First-principles data

crystal, symmetry, method, remark, result
C13H17NO4, P-1, r2SCAN+rVV10, -, average electron effective mass 6.00 m_0
HfTaNi4, Imma, r²SCAN, -, average Bader charge of Hf 1.55 e; average Bader charge of Ta 1.22 e; average Bader charge of Ni -0.69 e
MgZrRh4Zn2, P4/mmm, r²SCAN, -, orbital-resolved DOS at EF for Zr 4d (eV⁻¹ per Zr atom) 0.31; orbital-resolved DOS at EF for Rh 4d (eV⁻¹ per Rh atom) 0.42; orbital-resolved DOS at EF for Zn 3d (eV⁻¹ per Zn atom) 0.010
TaO (tantalum monoxide), Pm-3m, r²SCAN, -, interband contribution to ε2 at 3 eV 11; interband contribution to ε2 at 5 eV 4.9
Sr3CrNb2O9, P-3m1, r2SCAN+U, "metallic, and in good metals electrons carry most of the heat", bulk modulus divided by modulus of rigidity 1.78; longitudinal sound velocity vL 7.47 km/s; shear-wave speed cs 4.24 km/s; average sound speed v_avg 4.71 km/s; Debye temperature 603 K; minimum lattice thermal conductivity 1.6 W m⁻¹ K⁻¹
SbF3 (antimony trifluoride), Pnma, r2SCAN+rVV10, -, shortest Sb–F distance 1.98 Å
Na2AgOsCl8, P2/m, r2SCAN+rVV10 shifted to the HSE06 gap, -, theoretical onset energy in excess of the band gap Eg 0.01 eV; direct-transition absorption onset at α = 10 × 10⁴ cm⁻¹ 0.49 eV; 589 nm absorption coefficient due to k-conserving transitions 5.1 per μm; ideal solar cell efficiency for a 0.5 μm thick absorber with direct absorption only 10.4 %
C4H10Bi, P21/c, r2SCAN+rVV10, -, C11 25.7 GPa; C12 7.2 GPa; C13 6.4 GPa; C22 16.0 GPa; C23 4.7 GPa; C33 16.2 GPa